According to DFT-LDA, monoclinic Cu₆Sn₅ has a net moment of 0.00 μB/atom. At the r²SCAN+rVV10 level, ordered Mg₀.₈Zn₀.₂O(0 0 1) surface in I4/m, No. 87 shows a surface energy of 1.22 J/m2. According to DFT (r2SCAN), chalcopyrite MgSiP₂ in I-42d, No. 122 has a bulk modulus of 79 GPa. At the DFT (r2SCAN) level, NaNbO3 in Pmc21 shows a density of 4.58 g/cm³, an energy above competing phases of -49 meV/atom and a cohesive energy of 5.95 eV/atom. When NaNbO3 (lueshite, Pbcm) is measured, the density is 4.44 g/cm³. According to DFT (r2SCAN), spinel CdIn₂O₄ has a net moment of 0.00 μB/atom. At the DFT (r2SCAN) level, ScZrAs₂ in I4₁/amd, No. 141 shows a shear modulus of 68 GPa and a Young's modulus of 169 GPa. According to r²SCAN+rVV10, YSiTe₃ in P2₁/m, No. 11 has an energy of formation of -0.69 eV/atom. At the DFT (r2SCAN) level, Cd₃V₂O₈ in P2₁, No. 4 shows a density of 5.17 g/cm³, an energy above competing phases of 18 meV/atom and a cohesive energy of 4.73 eV/atom. According to DFT (PBEsol), PtGe₆₄ in R-3m, No. 166 has a volume of 22.8 Å³/atom. At the DFT (r2SCAN) level, ordered NiSn₀.₂₅Ge₀.₇₅ in P2₁/m, No. 11 shows a density of 8.38 g/cm³, an energy above competing phases of 38 meV/atom, a cohesive energy of 4.40 eV/atom and a states at Fermi level of 0.29 per eV per atom. According to DFT (r2SCAN), Li₁₇IrTa₁₈O₃₆ in P-3m1, No. 164 has a calculated band gap of 1.84 eV. At the RPBE level, the (210) surface of MoRhP in Pnma shows an adsorption energy of N by RPBE of -0.12 eV. At the hybrid DFT (HSE06) level, defect chalcopyrite HgGa₂S₄ shows a calculated least direct gap of 2.70 eV. When it is measured, the smallest direct gap is 2.85 eV (single crystal, 300 K, approximate, onset of direct transitions, Schottky barrier photosensitivity spectrum). At the r²SCAN+rVV10 level, C₆H₄O₄N₂ in P-1, No. 2 shows an energy of formation of -0.48 eV/atom. According to a search for surface states (r²SCAN+rVV10), Ag₂HgGeTe₄ in I-4, No. 82 (remark: a learned potential puts a cut that couldn't be used 0.07 J/m² lower; a narrow gap among heavy atoms, without spin-orbit coupling) has a calculated reach of empty surface states into the gap of 0.00 eV, a calculated reach of filled surface states into the gap of 0.00 eV and a calculated part of the gap that surface states fill of 0.00 eV. According to r²SCANh, Y₈ZnSc₁₈N₂₇ in P3m1, No. 156 has a net moment of 0.00 μB/atom. According to DFT (r2SCAN), a Mg interstitial in SrNb₄O₆ in P4/mmm, No. 123 has a binding energy of one added Mg atom of -0.95 eV, a voltage for one added Mg atom of -0.48 V, a volume that one added Mg atom takes up of 10.8 Å³ and a change of the cell's net moment with one Mg atom added of 0.00 μB. At the DFT (r2SCAN) level, the (001) surface of Ca2TiRuO6 in P21/c shows a surface energy of 1.37 J/m2. According to DFT (r2SCAN), half-Heusler ZrPtSn has a net moment of 0.00 μB/atom. At the hybrid DFT (HSE06) level, Co₂FeO₄ in Imma, No. 74 shows a calculated least direct gap of 2.60 eV, a density of 5.63 g/cm³ and an energy above competing phases of 25 meV/atom. According to DFT (r2SCAN), Ba₃Nb₁₆O₂₃ in Cmmm, No. 65 has a volume of 13.0 Å³/atom. According to hybrid DFT (HSE06), Zr₇SnMo₁₆O₆₄ in C2/m, No. 12 has a calculated band gap of 4.52 eV. At the r²SCAN+rVV10 level, AgHg₈Zn₃Se₁₂ in P1, No. 1 shows a density of 7.37 g/cm³, an energy above competing phases of 45 meV/atom, a cohesive energy of 2.28 eV/atom and a states at Fermi level of 0.27 per eV per atom. At the DFT (r2SCAN) level, Er₂Pd₃Al₉ in Cmcm, No. 63 shows an energy of formation of -0.72 eV/atom.